Calculated properties

crystal; space group; method; result
SrPuIrO6; P-31c; DFT-HSE06; calculated smallest direct gap 1.47 eV
As6O13; P21/m; DFT-r2SCAN; calculated smallest direct gap 1.87 eV
Eu4N2HBr; R-3m, rhombohedral; DFT-HSE06; calculated smallest direct gap 0.68 eV
RbInH2; Cmcm, orthorhombic; DFT-HSE06; "calculated smallest direct gap 1.52 eV; calculated Eg (with SOC) 1.49 eV"